Computed values

Ti5Cu (Cmmm, orthorhombic) was studied in DFT-r2SCAN, where its shear modulus equals 44.5 GPa, its Young's modulus equals 118 GPa, its Poisson ratio equals 0.33, its density equals 5.13 g/cm³, its hydrostatic bulk modulus equals 115 GPa and its universal anisotropy index equals 1.4. Within r²SCAN+U shifted to the HSE06 gap, Y2CoPdO6 (P21/c, monoclinic) is found to have a refractive index at long wavelengths of 2.59, an electronic permittivity of 6.69, a refractive index at 589 nm of 2.97, a birefringence at long wavelengths of 0.078, a birefringence at 589 nm of 0.145 and an onset of direct absorption at 1 per μm of 2.60 eV. SrCu3S3 (P63/m) was studied in DFT-r2SCAN, where its resistivity times mean free path along worst axis equals 317 ×10⁻¹⁶ Ω m². Within r²SCAN+rVV10, (C6H12N10)Cl2 (P-1) is found to have a hole mass (along a) of 4.6 m_e and a hole mass (at 6° from [01−1]) of 38 m_e.